| compound | space group | system | method | remark | result |
|---|---|---|---|---|---|
| tellurite (TeO<sub>2</sub>) | - | O vacancy (VO), 8c site (0.21, 0.08, 0.67), most favorable growth conditions for this defect | r²SCAN+rVV10 with HSE06 band edges | further charges may be stable | charge-state +2 formation energy (E<sub>F</sub> at the VB maximum) -1.79 eV; charge-state +1 formation energy (E<sub>F</sub> at the VB maximum) -0.12 eV; charge-state 0 formation energy (E<sub>F</sub> at the VB maximum) 1.27 eV |
| CoGe | No. 62 | (101) slab, Ge-terminated, with Ge and 2 Co beneath | r²SCAN | - | atom-projected moment m of the Co atoms closest to the surface 1.14 Bohr magnetons |